{"compound": "bare monoclinic HfO2(-111)", "system": "one impact of a neutral 25 eV Ar atom, incident at 30° from the normal, on a line that passes 1.97 Å from O 1.0 Å below the top and 0.48 Å from Hf 1.5 Å below the top, slab at 0 K, depths below the host's highest atom, negative above it", "method": "r2SCAN molecular dynamics", "remark": "one trajectory, not a mean", "projectile depth position (t = 37.4 fs) [Å]": -0.08, "projectile depth position (t = 41.6 fs) [Å]": -0.15, "projectile depth position (t = 59.2 fs) [Å]": -1.31, "projectile depth position (t = 67.3 fs) [Å]": -1.89, "projectile depth position (t = 75.4 fs) [Å]": -2.48, "projectile depth position (t = 91.6 fs) [Å]": -3.64}
{"compound": "SiO₂ in the α-cristobalite phase with 4.9 Cl atoms per nm² on its (101) facet", "system": "one impact of a neutral 25 eV Ar atom, normal incidence at 0 K, aimed 0.1 Å off the highest Si, the path missing an Cl 1.9 Å above the top by 0.79 Å and a top-level Si by 0.10 Å, z measured downward from the host's highest atom, negative above it", "method": "r2SCAN molecular dynamics", "remark": "one trajectory, not a mean", "projectile depth position (t = 1.2 fs) [Å]": -5.45, "projectile depth position (t = 7.1 fs) [Å]": -4.80, "projectile depth position (t = 13 fs) [Å]": -4.16, "projectile depth position (t = 19 fs) [Å]": -3.54, "projectile depth position (t = 24.3 fs) [Å]": -3.12, "projectile depth position (t = 29 fs) [Å]": -2.86}
{"compound": "surface obtained by adding 13.5 F atoms per nm² to pristine Si(100) with tilted dimers in p(2×2) order", "system": "one impact of a neutral 25 eV Ar atom, incident along the normal, aimed at a point 0.1 Å from the highest atom, which is F, on a line that passes 0.10 Å from F 1.0 Å above the top and 1.01 Å from Si 0.2 Å below the top, slab at 0 K, at the moment of the greatest force on the projectile", "method": "r2SCAN molecular dynamics", "remark": "the slab is thin for this impact; one trajectory, not a mean", "vertical distance of the projectile below the host's top atom (negative above it) [Å]": -2.27}